Task: estimate the SevenNet-l3i5 (machine-learned potential) result for a Bi1 In1 Sn1(11-20) slab (P3m1, no. 156) (thickness t = 5.1 Å).
Answer: surface formation energy 0.23 J/m^2

Q: What does SG4 give for the (10-10) surface of ScAu5 (P-62m) (17.3 Å film)?
A: The average DOS within approximately ±0.2 eV of the Fermi level is 0.496 states/eV per atom.

Q: What does r2SCAN give for Rh3 W1 (C2/m, no. 12)?
A: The a-axis lattice constant is 5.424 Å, the b-axis lattice constant is 5.424 Å and the cell parameter along the c axis is 8.132 Å.

Q: What does HSEsol give for a F2 O2 Rb1(100) slab (C2/m, no. 12) (thickness t = 6.7 Å)?
A: The vacuum work function is 6.75 eV.

Q: What does HSE06 give for a neutral molybdenum antisite on the selenium site (site 2 of 5) in a sheet of Mo4 Nb1 S1 Se9 (supercell of 30 atoms)?
A: The average DOS within approximately ±0.4 eV of the Fermi level is 0.021 states/eV per atom.

Q: What does CHGNet 0.3.0+D3(BJ) (machine-learned potential) give for an ordered In0.25Al0.75P0.25As0.75(11-20) slab (P3m1, no. 156) (thickness t = 8.1 Å)?
A: The surface formation energy is 0.55 J/m^2.

Q: What does PET-MAD-S 1.6 (machine-learned potential) give for an ordered Ga0.4Al0.6As0.6Sb0.4(100) slab (I-4m2, no. 119) (thickness t = 4.2 Å)?
A: The surface formation energy is 0.56 J/m^2.

Q: What does r²SCAN+SOC give for an Al2 Ga3 Y1(11-20) slab (P-3m1, no. 164) (thickness t = 9.0 Å) (remark: doubtful: it includes the strain energy of another functional's geometry)?
A: The surface formation energy is 1.03 J/m^2.

Task: estimate the rSCAN result for the neutral sodium vacancy in ilmenite-type sodium manganese trichloride (supercell of 30 atoms).
Answer: calculated largest E_g near the Fermi energy 2.873 eV and calculated E_LUMO − E_HOMO 0.000 eV

Q: What does PBEsol give for a neutral selenium antisite on the tellurium site (site 2 of 3) in ordered Ga2Se1.5Te1.5 (Cm, no. 8) (vs. pure elements, 30 atoms/cell)?
A: The defect formation enthalpy ΔH_f is -0.45 eV.

Task: estimate the r2SCAN result for N2 Si3 Ti6 (C2/m, no. 12).
Answer: calculated band gap 0.00 eV

Task: estimate the MACE-MPA-0 (machine-learned potential) result for a Cu2 P1(111) slab (Fm-3m, no. 225) (thickness t = 15.6 Å).
Answer: surface formation energy 0.58 J/m^2